Calculated properties

Calculations on Ga4Se3S (space group P63mc) (under an applied pressure of 3 GPa) with HSE06+D3 yield a calculated smallest direct gap of 1.999 eV.
Calculations on InAl3P2Sb2 (space group Cmm2) with r²SCAN+D3(BJ) yield a calculated smallest direct gap of 0.845 eV.
Calculations on hexagonal diamond Si (space group P63/mmc) with GW (G0W0@PBE) yield a calculated smallest direct gap of 1.657 eV. Measurements on Si (Fd-3m) find a smallest direct gap of 3.5 eV (approximate value).
Calculations on C9H3Cl2NO2S (space group C2/c) (under an applied pressure of 1.5 GPa) with DFT-LDA yield a calculated smallest direct gap of 2.514 eV.